{"compound": "tetragonal Ag2HgO4", "space_group": "I4_1/a, no. 88", "method": "r²SCAN", "lattice constant a [Å]": 5.952, "lattice constant c [Å]": 10.13}
{"compound": "Mn6CN2", "space_group": "P-31m", "method": "PBEsol", "elastic constant C13 [GPa]": 187.3, "elastic constant C33 [GPa]": 401.7, "elastic constant C44 [GPa]": 132.6, "largest spin moment on one atom [μB]": 1.689, "Poisson's ratio (Hill average)": 0.308, "longitudinal speed of sound in a polycrystal [km/s]": 7.349}
{"compound": "hexagonal Mn3Cu4Ge2", "space_group": "P-62m, no. 189", "system": "As_{Ge} center, site fraction 1/6", "method": "PBEsol", "lattice constant a [Å]": 6.912, "lattice constant c [Å]": 2.722, "mean distance from the doped site to its 11 nearest neighbours [Å]": 2.584, "change in volume per atom [%]": 0.638}
{"compound": "PtNi3", "space_group": "I4/mmm", "method": "PBEsol", "net magnetic moment [μB per atom]": 0.61, "experiment": "Ni0.75Pt0.25 (alloy): saturation moment per atom 0.44 μB"}
{"compound": "monoclinic ordered In0.875Ga0.125Te", "space_group": "C2, no. 5", "system": "V_{Te}^× center (site 4 of 4), 32 atoms per supercell, pure elements as reference", "method": "HSE06", "remark": "doubtful: it includes the strain energy of another functional's geometry", "formation energy [eV]": 1.53}
{"compound": "V2Ni3PtSi6", "space_group": "Fmm2", "method": "r²SCAN", "density of states within about 0.4 eV of the Fermi level [states/eV per atom]": 0.479, "spin polarisation near the Fermi level [%]": 48.01, "largest spin moment on one atom [μB]": 0.885}
{"compound": "CdZn3Se2Te2", "space_group": "R3m", "method": "vdW-DF3-opt1", "hole mass (harmonic mean over directions) [m_e]": 0.150}
{"compound": "Ca2Pt4CuGe3", "space_group": "P-4m2", "system": "neutral Ge vacancy (5-fold site), 30-atom cell", "method": "r2SCAN+SOC", "density of states within about 0.4 eV of the Fermi level [states/eV per atom]": 0.455}
{"compound": "tetragonal Rb5NaO2Te", "space_group": "P4/mmm, no. 123", "system": "V_{Rb}^× center (12-fold site), 36 atoms per supercell, pure elements as reference", "method": "PBEsol", "formation energy [eV]": 2.03}
{"compound": "Ca2Pd2Si", "space_group": "Fdd2", "system": "Hf substituting for Ca, 1 in 12", "method": "r2SCAN+rVV10", "density of states within about 0.4 eV of the Fermi level [states/eV per atom]": 0.467}
{"compound": "rhombohedral Ti2FeCoSb2", "space_group": "R3m, no. 160", "system": "(11-20) surface plane, slab thickness = 4.1 Å", "method": "PBEsol+DMFT", "largest lasting moment of a d shell in the paramagnet [μB]": 0.748, "largest instantaneous moment of a d shell [μB]": 1.790, "mass enhancement of the quasiparticles": 1.880}
{"compound": "orthorhombic BaRu2Ge2", "space_group": "Fddd, no. 70", "system": "(100) surface plane, slab thickness = 9.5 Å", "method": "MACE-MPA-0 (machine-learned potential)", "surface energy [J/m²]": 1.18}
{"compound": "MoCr4", "space_group": "I4/m", "system": "(100) surface, 9.7 Å film", "method": "PBEsol", "density of states within about 0.2 eV of the Fermi level [states/eV per atom]": 0.974}
{"compound": "hexagonal TaRu3", "space_group": "P6_3/mmc, no. 194", "system": "(0001) surface plane, slab thickness = 8.7 Å", "method": "r²SCAN", "surface energy [J/m²]": 2.35}
{"compound": "orthorhombic Rh2B", "space_group": "Pnma, no. 62", "system": "(010) surface plane, slab thickness = 5.7 Å", "method": "MACE-MPA-0 (machine-learned potential)", "surface energy [J/m²]": 2.08}
{"compound": "FeCoNi", "space_group": "P4/mmm", "method": "optPBE-vdW", "remark": "doubtful: it includes the strain energy of another functional's geometry", "formation energy [eV per atom]": 0.01}
{"compound": "tetragonal SrMg2Zn2", "space_group": "I4/mmm, no. 139", "system": "(100) surface plane, slab thickness = 8.8 Å", "method": "r²SCAN", "density of states within about 0.2 eV of the Fermi level [states/eV per atom]": 0.684}
{"compound": "Sc5Pd4Au", "space_group": "P4/mmm", "method": "LDA", "remark": "doubtful: it includes the strain energy of another functional's geometry", "formation energy [eV per atom]": -0.90}
{"compound": "spinel MgIn2Se4", "system": "Sb_{Se} center, 3.12% Sb doping", "method": "AM05", "net spin moment of the cell [μB]": 1, "largest spin moment on one atom [μB]": 0.173}
{"compound": "BSi2P", "space_group": "I-42d", "method": "SevenNet-l3i5 (machine-learned potential)", "remark": "without LO-TO splitting", "highest zone-center phonon frequency [cm⁻¹]": 640}
{"compound": "Sc5SeS5", "space_group": "C2/m", "method": "PBEsol", "bulk modulus [GPa]": 87}
{"compound": "hexagonal K4MgCdSn2", "space_group": "P-6m2, no. 187", "system": "(11-20) surface plane, slab thickness = 5.2 Å", "method": "r²SCAN", "calculated band gap [eV]": 0.46}
{"compound": "orthorhombic SrBiAs", "space_group": "Cmcm, no. 63", "system": "(001) surface plane, slab thickness = 10.8 Å", "method": "r2SCAN+D3(BJ)+SOC", "remark": "doubtful", "density of states within about 0.2 eV of the Fermi level [states/eV per atom]": 0.468}
{"compound": "tetragonal La5P4S", "space_group": "I4/mmm, no. 139", "system": "(110) surface plane, slab thickness = 11.9 Å", "method": "r²SCAN", "density of states within about 0.2 eV of the Fermi level [states/eV per atom]": 0.227}
{"compound": "Ti2ZnAl3", "space_group": "P63/mmc", "system": "(10-10) surface, 8.9 Å film", "method": "r²SCAN", "mean distance to the nearest neighbour [Å]": 2.621, "distance between the film's outermost nuclei [Å]": 7.880, "shortest distance between two atoms [Å]": 2.401}
{"compound": "tetragonal Ga2S2Te", "space_group": "I4_1md, no. 109", "system": "Re_{Ga} center, site fraction 1/16", "method": "HSE06", "lattice constant a [Å]": 7.189, "lattice constant c [Å]": 10.30, "mean distance from the doped site to its 4 nearest neighbours [Å]": 2.349, "change in volume per atom [%]": 0.926}
{"compound": "orthorhombic YSc6GaN8", "space_group": "Pmm2, no. 25", "method": "r²SCAN", "lattice constant a [Å]": 4.533, "lattice constant b [Å]": 4.545, "lattice constant c [Å]": 9.053}
{"compound": "orthorhombic BaZn2Al5", "space_group": "Immm, no. 71", "method": "PET-OMAD-S (machine-learned potential)", "formation energy [eV per atom]": -0.14}
{"compound": "tetragonal Si11C", "space_group": "P-4m2, no. 115", "system": "V_{Si}^× center (site 5 of 6), supercell size: 48 atoms, chemical potential limit: Si-rich", "method": "PBEsol", "formation energy [eV]": 2.94}
{"compound": "orthorhombic ordered K0.2Na0.8I", "space_group": "Immm, no. 71", "system": "(100) surface plane, slab thickness = 9.2 Å", "method": "PBEsol", "ionization potential [eV]": 5.58}
{"compound": "tetragonal V2Pd9Bi", "space_group": "P4/mmm, no. 123", "method": "r²SCAN", "largest spin moment on one atom [μB]": 1.917}
{"compound": "tetragonal MgPd8", "space_group": "I4/mmm, no. 139", "method": "PET-OMat-S (machine-learned potential)", "formation energy [eV per atom]": -0.23}